Task: estimate the DFT (PBEsol) result for AuCo4Na3O8 (Imm2) (remark: doubtful: the cell and its end members may not have kept one structure).
Answer: energy of mixing from AuCoO2 and NaCoO2 in the P63/mmc structure 46.50 meV/atom

Q: What does PET-OMAD-S (machine-learned potential) give for Au3Co4NaO8 (Imm2) (remark: doubtful: the cell and its end members may not have kept one structure)?
A: The energy of mixing from AuCoO2 and NaCoO2 in the P63/mmc structure is 45.51 meV/atom.